| crystal | symmetry | functional | remark | result |
|---|---|---|---|---|
| fcc Cu(110)/cubic In2O3(110) interface | - | r²SCAN+rVV10 | this method failed a lab check: work of separation | interfacial work of separation 2.05 J m⁻² |
| cubic Sc3InN(110)/monoclinic LaTaO4(100) interface | - | r²SCAN+rVV10 | this method failed a lab check: work of separation | interfacial work of separation 1.58 J m⁻² |
| MgCd2ZnTe4 | I-4, tetragonal | r2SCAN meta-GGA | - | magnetic moment per atom 0.00 μ_B/atom |
| fcc Ag(100)/tetragonal Zn3P2(001) interface | - | r²SCAN+rVV10 | - | closest atomic contact across the interface 2.54 Å; interface dipole Δ 0.149 eV |
| orthorhombic ScGe(111)/rhombohedral RbLuO2(10-11) interface | - | r²SCAN+rVV10 | - | closest atomic contact across the interface 1.94 Å; interface dipole Δ 4.29 eV |
| tetragonal Mo5Si3(100)/β-W(100) interface | - | r²SCAN+rVV10 | - | interfacial work of separation 5.75 J m⁻²; closest atomic contact across the interface 2.52 Å; ΔΦ (Mo5Si3 relative to W) -0.781 eV |
| interface of In0.625Al0.0625Ga0.3125P with Al0.375In0.625P, (001) orientation, at the in-plane lattice constant of GaAs | - | HSE06 + SOC | - | electron barrier from In0.625Al0.0625Ga0.3125P into Al0.375In0.625P 0.202 eV; hole barrier from In0.625Al0.0625Ga0.3125P into Al0.375In0.625P 0.145 eV; calculated bandgap of In0.625Al0.0625Ga0.3125P 1.84 eV; calculated bandgap of Al0.375In0.625P 2.19 eV |
| V3GaC2 | P63/mmc, hexagonal | r2SCAN meta-GGA | - | shear modulus of elasticity 152 GPa; E 370 GPa |
| Ni2ZrGe | P21/c, monoclinic | r2SCAN meta-GGA | - | density 8.19 g/cm3; energy relative to the most stable decomposition products 69 meV per atom; cohesion energy 5.32 eV/atom; density of states at the Fermi energy 0.41 per eV per atom |
| tetragonal Ag2BaGeS4(001)/tetragonal SnO2(100) interface | - | r²SCAN+rVV10 | - | interfacial work of separation 0.732 J m⁻²; closest atomic contact across the interface 2.42 Å; interface dipole Δ -0.800 eV |
| trigonal Te(10-10)/tetragonal BaSe3(001) interface, lattice match 2 | - | r²SCAN+rVV10 | - | interfacial work of separation 0.211 J m⁻²; closest atomic contact across the interface 3.11 Å; interface dipole Δ -0.0965 eV |
| a-ZrO2/BaCo interface | - | r2SCAN meta-GGA | a learned potential made the glass | separated-electrode WF 2.32 eV; rigid work of separation 2.50 J m⁻² |